At the LDA level, ordered Ge0.5625Si0.4375 [Pm, #6] (ε_biax = -1.2% in the (100) plane) (remark: doubtful: the gap is so narrow that the bands may be crossed or inverted) shows a calculated min. direct gap of 0.210 eV.